Calculated properties

| Formula | Space group | System | Functional | Result | experiment |
|---|---|---|---|---|---|
| zinc-blende SnC | - | -0.8% uniaxial strain along [110] | PET-MAD-S 1.6 (machine-learned potential) | volume 16 Å³ per atom | - |
| RbNaH2 | P4/mmm | - | GW (G0W0@PBE) | calculated smallest direct gap 4.286 eV | - |
| Rb4HgP2 | R-3m | on the lattice of K4HgP2 | GGA-PBEsol | mean electron mass 0.30 electron masses | - |
| YHfC2 | R-3m | - | PET-MAD-S 1.6 (machine-learned potential) | shear modulus (Hill average) 106.0 GPa; Young's modulus (Hill average) 255.6 GPa; elastic constant C11 279.0 GPa; elastic constant C12 70.00 GPa; elastic constant C13 82.06 GPa; elastic constant C33 277.8 GPa | - |
| CoGe | Pnma | - | GGA-PBEsol | volume 13 Å³ per atom | - |
| BaCd4La | F-43m | +1.5% uniaxial strain along [001] | PBE+D3(BJ) | density of states within about 0.2 eV of the Fermi level 0.683 states/eV per atom | - |
| 4H-SiC | - | - | r²SCAN | hole mass (harmonic mean over directions) 0.599 m_e | hole mass = 1 m_e (4H, 300 K) |
| Pt2Ni2SiGe3 | Pm | - | GGA-PBEsol | density of states within about 0.2 eV of the Fermi level 0.347 states/eV per atom | - |